Computed values

Ga<sub>6</sub>Al<sub>2</sub>PNAs<sub>6</sub> in Amm2, no. 38
functional: MS0
D(E) averaged from about 0.4 eV below to about 0.4 eV above E<sub>F</sub>: 0.034 states/eV per atom

Pt<sub>5</sub>PdZn<sub>2</sub> in Pbam, no. 55, neutral zinc antisite on the platinum site (site 3 of 3), 32-atom cell
functional: DFT (r2SCAN)
D(E) averaged from about 0.4 eV below to about 0.4 eV above E<sub>F</sub>: 0.719 states/eV per atom